First-principles data

Compound & Space group & System & Functional & Result \\
\hline
Sb$_{2}$S$_{2}$Te & #166 & -0.75% biaxial strain in the (0001) plane & HSE06+D3(BJ) & calculated smallest direct gap 1.281 eV \\
silver gallium scandium sulfide Ag$_{2}$GaScS$_{4}$ & #82 & on the lattice of Ag2GaAlS4 & PBEsol0 & calculated smallest direct gap 3.754 eV \\
cesium lithium cadmium oxide CsLiCdO$_{2}$ & #156 & - & DD-RSH-CAM & calculated smallest direct gap 3.697 eV \\
CuCdGaS3 & Cm & - & TASK & calculated smallest direct gap 1.167 eV \\
Al2GeS & I-42d & - & HISS & calculated smallest direct gap 2.391 eV; hole mass (harmonic mean over directions) 0.542 m_e \\
Cs$_{2}$Al$_{2}$P$_{2}$S & #12 & +2% biaxial strain in the (001) plane & DFT-LDA & calculated smallest direct gap 1.841 eV \\
InAlAsSb & #160 & - & HSE06 hybrid DFT & calculated smallest direct gap 0.341 eV \\
ZnPbO3 & R-3 & - & QSGW & calculated smallest direct gap 2.222 eV \\